Q: What does r2SCAN meta-GGA give for an O atom (bonded to 2 In, 1 Ga and 1 Zn at 2.02 to 2.27 Å) in InGaZnO4 in the amorphous state (defect-free, quenched sample 7) (remark: such values missed their lab check; a learned potential made the glass)?
A: The quadrupole coupling C_Q of ¹⁷O is 2.83 MHz and the field-gradient asymmetry η is 0.58.